CSi2V4 (space group Pbam, orthorhombic) by r2SCAN meta-GGA => modulus of rigidity 125 GPa, Young's modulus of elasticity 312 GPa